Gd2Ge2O7 (space group C2/m) by HSEsol -> calculated band gap 5.51 eV
ZrS (space group P4/nmm), P substituting for S, 1 in 16 by r²SCAN+rVV10 -> density of states within about 0.4 eV of the Fermi level 0.559 states/eV per atom
Cd2HgO3 (space group R-3m) by HSE06 -> calculated band gap 1.31 eV
Mo3N2 (space group C2/c), neutral point defect Mo_i, cell size N_atoms = 30 by r²SCAN+SOC -> density of states within about 0.4 eV of the Fermi level 0.491 states/eV per atom